When In<sub>6</sub>Al<sub>6</sub>SbAs<sub>11</sub> (#17) is calculated with r2SCAN+rVV10, the formation energy per atom is -0.45 eV atom⁻¹.
When Sr7Sn23Sb2O32 (P1) is calculated with r²SCAN, the net spin moment is 0.00 μB per atom.